First-principles data

Formula  Symmetry  Theory  Bulk modulus [GPa]
ordered Sc₄Al₀.₅In₀.₅BiN₂  Imm2  PET-OMAD-S (machine-learned potential)  105
Pb₃Sn₃SeTe₅  P2/m  PBEsol  47